Simulation summary

Crystal & System & Method & Remark & Result \\
\hline
TiSi2O6 in non-crystalline form & one Ne atom & PBE0-D3(BJ) on r2SCAN+rVV10 geometries & not checked against measurements; a learned potential made the glass; in some cells counted from a lower form of the glass & diffusion energy barrier ΔE_diff (top of the easiest pathway through the glass, with the lowest-energy site as zero), median value for 5 cells 0.58 eV \\
amorphous ZnSnO3 & one Ne atom & rev-vdW-DF2 on r2SCAN+rVV10 geometries & not checked against measurements; a learned potential made the glass; in some cells the energy may include a settling of the glass, or a lower site may be missing, or the gas only turns or shifts at the saddle & diffusion energy barrier ΔE_diff (top of the easiest pathway through the glass, with the lowest-energy site as zero), median value for 3 cells 1.58 eV \\
La2Si2O7 in non-crystalline form & one N2 molecule & r2SCAN+rVV10 & not checked against measurements; a learned potential made the glass; in some cells a lower path may be missing, or what the saddle joins is unconfirmed, or the top is approximate, as no saddle converged, or a lower site may be missing, or the barrier is only a lower bound for its path, or one of the path's saddles is unconfirmed, so the barrier may be too low & diffusion energy barrier ΔE_diff (top of the easiest pathway through the glass, with the lowest-energy site as zero), median value for 5 cells 1.94 eV; E_diff incl. ZPE (top of easiest path through the glass vs. lowest site, median of 5 cells) 1.95 eV \\